Mn2FeCoAl2 (P4mm) by PBEsol+SOC => net spin moment 0.61 μB per atom
β-bismuth ferrite (Pnma, No. 62) by r2SCAN+rVV10 (remark: not the ground state) => net spin moment 1.00 μB per atom; vs expt.: BiFeO3 (perovskite): saturation moment per atom 0.01 μB (in a saturating field, 5 K, weak ferromagnetism of canted antiferromagnet, epitaxial film, SQUID magnetometry)
tetragonal Co3Cu (P4/mmm, No. 123) by PBEsol+SOC => net spin moment 1.19 μB per atom
triclinic Pd8NiPt3 (P1, No. 1) by HSE06 => net spin moment 0.49 μB per atom
tetragonal Cs2RuF2Br4 (I4/mmm, No. 139) by r2SCAN => net spin moment 0.22 μB per atom
Ta2NbAsP2, thin film exposing the (010) face, ~15 Å slab cut parallel to {10-10} of the hexagonal parent structure, with V occupying the outermost Ta sites by PBEsol => net spin moment 0.17 μB per atom
Rh3Co7 (Amm2), (010) surface, 12.8 Å film by LDA => net spin moment 1.41 μB per atom
monoclinic Fe5Ni7 (C2/m, No. 12), (100) face, thickness t = 10.5 Å by r2SCAN => net spin moment 1.65 μB per atom
rhombohedral HoCsSe2 (R-3m, No. 166) by PBEsol+SOC => net spin moment 0.97 μB per atom
hexagonal ScFe6Ge6 (P6/mmm, No. 191), (10-11) face, thickness t = 3.8 Å by LDA+SOC (remark: not the ground state) => net spin moment 0.66 μB per atom
Fe4IrAl5, thin film exposing the (110) face, thickness: approx. 8 Å by HSE06 => net spin moment 1.05 μB per atom
orthorhombic CuGeO3 (Pmma), sheet, 2 layers by HSE03 (remark: not the ground state) => net spin moment 0.20 μB per atom
triclinic KAgReBrCl5 (P1, No. 1) by r2SCANh => net spin moment 0.33 μB per atom
tetragonal Fe3Pt2Pd (P4/mmm, No. 123), (110) face, thickness t = 7.6 Å by HISS => net spin moment 1.85 μB per atom
Fe2Ir5Ni2, thin film exposing the (001) face, about 11 Å thick, orientation given in the ordered crystal's axes, with ruthenium in place of the outermost iron by PBEsol => net spin moment 0.21 μB per atom
monoclinic CrW5B8 (C2, No. 5) by PBEsol => net spin moment 0.02 μB per atom
GdPtP (P-6m2), (11-20) surface, 4.1 Å film by HSE06 => net spin moment 2.34 μB per atom
rhombohedral MnPdTe2 (R3m, No. 160) by LDA => net spin moment 0.88 μB per atom
orthorhombic Pt2Co5Cu (Cmmm, No. 65) by PBEsol => net spin moment 1.14 μB per atom
tetragonal FeCo5 (P4/mmm, No. 123), (110) face, thickness t = 6.9 Å by rev-vdW-DF2 => net spin moment 1.83 μB per atom
monoclinic Fe2Ir (C2/m, No. 12), (100) face, thickness t = 4.2 Å by PBEsol => net spin moment 1.84 μB per atom
cubic Mg3Gd (Fm-3m, No. 225) by PBEsol+U (remark: not the ground state) => net spin moment 1.85 μB per atom
trigonal Fe3Co2Pt (P-3m1, No. 164) by r2SCAN => net spin moment 2.27 μB per atom
cubic NaBa2RuO6 (Fm-3m, No. 225), (110) face, thickness t = 8.7 Å by HSE06 => net spin moment 0.10 μB per atom